Computed values

PET-OMat-S (machine-learned potential) predicts that tetragonal TaNbZn2 in P4/mmm has a formation energy of -0.04 eV/atom.
In the lab, Pd2Si (P-62m) shows a formation enthalpy of -240.2 kJ/mol. DFT (r2SCAN) predicts that hexagonal Pd2Si (palladium silicide) in P-62m has a formation energy of -0.69 eV/atom.
DFT (PBEsol) gives tetragonal CaHgF4 in P4/nmm (periodic 2/2 multilayer) a formation energy of -2.69 eV/atom.
DFT (PBEsol) predicts that tetragonal Fe2SnGe in P4/mmm has a formation energy of 0.12 eV/atom.
hybrid DFT (HSE06) gives TiTe in P-6m2 (remark: doubtful: it includes the strain energy of another functional's geometry) a formation energy of -0.73 eV/atom.
HSE06+D3(BJ) gives Ag2BrICl2 in P1 (remark: doubtful: it includes the strain energy of another functional's geometry) a formation energy of -0.37 eV/atom.
SevenNet-0 (machine-learned potential) predicts that rhombohedral V2CGa in R-3m has a formation energy of -0.55 eV/atom.
vdW-DF3-opt1 predicts that ZrTaNb2N4 in Pmm2 (remark: doubtful: it includes the strain energy of another functional's geometry) has a formation energy of -1.53 eV/atom.
DFT (PBEsol) gives tetragonal BaSrSb in P4/nmm a formation energy of -0.82 eV/atom.
DFT (PBEsol) predicts that tetragonal ZrTi2PtO in I4/mcm has a formation energy of -1.61 eV/atom.
DFT (r2SCAN) gives rhombohedral InPSnS in R3m a formation energy of -0.21 eV/atom.
hybrid DFT (HSE06) gives triclinic Ca4Sn6AlZn in P1 a formation energy of -0.41 eV/atom.